{"compound": "WSe3", "space_group": "Ama2, No. 40", "method": "r²SCAN+rVV10", "crystallographic density Dx [g cm⁻³]": 6.27, "decomposition energy ΔEd (compound minus competing phases) [meV per atom]": 394, "cohesive energy [eV per atom]": 4.19}
{"compound": "V2Cd3O8", "space_group": "P-1, No. 2", "method": "r²SCAN", "crystallographic density Dx [g cm⁻³]": 5.49, "decomposition energy ΔEd (compound minus competing phases) [meV per atom]": 4, "cohesive energy [eV per atom]": 4.74}
{"compound": "Al2LiB2", "space_group": "R-3m, No. 166", "method": "PBE", "formation energy per atom [eV per atom]": -0.09}
{"compound": "Pd2PtGa", "space_group": "P4/mbm", "method": "r²SCAN", "formation energy per atom [eV per atom]": -0.48}
{"compound": "MnCa3SrO5", "space_group": "R3m, No. 160", "method": "r²SCAN+U", "crystallographic density Dx [g cm⁻³]": 4.13, "decomposition energy ΔEd (compound minus competing phases) [meV per atom]": 42}
{"compound": "Cu7B6S6", "space_group": "R-3, No. 148", "method": "HSE06", "formation energy per atom [eV per atom]": -0.28}
{"compound": "K3As2F9", "space_group": "P321, No. 150", "method": "r²SCAN+rVV10", "formation energy per atom [eV per atom]": -2.60}
{"compound": "TaNbSi", "space_group": "Fmmm", "method": "r²SCAN", "crystallographic density Dx [g cm⁻³]": 10.35, "decomposition energy ΔEd (compound minus competing phases) [meV per atom]": 23, "cohesive energy [eV per atom]": 6.97, "Fermi-level density of states [per eV per atom]": 0.52}
{"compound": "BePt2Zr2Si", "space_group": "Pmn21, No. 31", "system": "spin-restricted", "method": "r²SCAN", "calculated E_gap [eV]": 0.00}
{"compound": "CrScO3", "space_group": "R-3, No. 148", "method": "HSE06", "calculated E_gap [eV]": 4.78}
{"compound": "LaAl", "space_group": "Pm-3m", "method": "PBE", "formation energy per atom [eV per atom]": -0.35}
{"compound": "LiBaP7", "space_group": "R3m", "method": "r²SCAN", "crystallographic density Dx [g cm⁻³]": 2.44, "decomposition energy ΔEd (compound minus competing phases) [meV per atom]": 112, "cohesive energy [eV per atom]": 3.48}
{"compound": "ThBi3O4F5", "space_group": "P21/m, No. 11", "method": "r²SCAN", "crystallographic density Dx [g cm⁻³]": 8.51, "cohesive energy [eV per atom]": 4.86}
{"compound": "GaLiH4", "space_group": "Cmcm, No. 63", "method": "r²SCAN", "total magnetic moment per atom [μB/atom]": 0.00}
{"compound": "Fe3Ti3C", "space_group": "P4/nmm, No. 129", "method": "r²SCAN", "crystallographic density Dx [g cm⁻³]": 6.13, "decomposition energy ΔEd (compound minus competing phases) [meV per atom]": 109, "cohesive energy [eV per atom]": 5.45, "Fermi-level density of states [per eV per atom]": 0.51}
{"compound": "NiBO3", "space_group": "R-3, No. 148", "method": "r²SCAN+rVV10", "maximum local magnetic moment [Bohr magnetons]": 1.52, "net magnetization [T]": 0.29, "E(lowest non-FM order) − E(FM) [meV per magnetic atom]": 10}
{"compound": "CuKS", "space_group": "Pnma, No. 62", "method": "r²SCAN+rVV10", "average volume per atom [Å3/atom]": 28.6}
{"compound": "Fe4TiB8", "space_group": "Immm, No. 71", "method": "r²SCAN", "formation energy per atom [eV per atom]": -0.31}
{"compound": "MgNi4In", "space_group": "F-43m", "method": "PBE", "crystallographic density Dx [g cm⁻³]": 7.61, "decomposition energy ΔEd (compound minus competing phases) [meV per atom]": 13, "cohesive energy [eV per atom]": 3.97, "Fermi-level density of states [per eV per atom]": 0.98}
{"compound": "Na2BaSiO4", "space_group": "P-1", "method": "r²SCAN", "average volume per atom [Å3/atom]": 15.1}
{"compound": "GdMgIn", "space_group": "P-62m", "method": "r²SCAN", "maximum local magnetic moment [Bohr magnetons]": 7.27, "absolute value of the spin polarization at EF [%]": 19}
{"compound": "NaCuSnSe2", "space_group": "P4/nmm", "method": "HSE06", "average volume per atom [Å3/atom]": 22.7}
{"compound": "(C3H3N3)2(I2)", "space_group": "P-1, No. 2", "method": "r²SCAN", "formation energy per atom [eV per atom]": 0.19}
{"compound": "D03-ordered AlFe3", "method": "r²SCAN", "crystallographic density Dx [g cm⁻³]": 6.67, "cohesive energy [eV per atom]": 4.54, "Fermi-level density of states [per eV per atom]": 1.13, "lab value": "density = 6.7 g/cm³"}
{"compound": "CsGeIO6", "space_group": "P312, No. 149", "method": "HSE06", "calculated Eg^dir [eV]": 4.77}
{"compound": "CdPbF6", "space_group": "R-3, No. 148", "method": "r²SCAN+rVV10", "G-modulus [GPa]": 15, "modulus of elasticity [GPa]": 38}
{"compound": "MgAl2SiAs4", "space_group": "Cmc21", "method": "r²SCAN", "total magnetic moment per atom [μB/atom]": 0.00}
{"compound": "Al2LiBrCl6", "space_group": "Cc, No. 9", "method": "r²SCAN+rVV10", "average volume per atom [Å3/atom]": 28.6}
{"compound": "MnLi2O2", "space_group": "I212121, No. 24", "method": "HSE06", "calculated E_gap [eV]": 3.51}
{"compound": "Ir8Ca3B6", "space_group": "Fmmm, No. 69", "method": "r²SCAN", "crystallographic density Dx [g cm⁻³]": 12.37, "cohesive energy [eV per atom]": 6.61, "Fermi-level density of states [per eV per atom]": 0.19}
{"compound": "CsOsWO6", "space_group": "Imma", "method": "r²SCAN+rVV10", "formation energy per atom [eV per atom]": -1.95}
{"compound": "CuLuRaSe3", "space_group": "P21/m, No. 11", "method": "r²SCAN", "total magnetic moment per atom [μB/atom]": 0.00}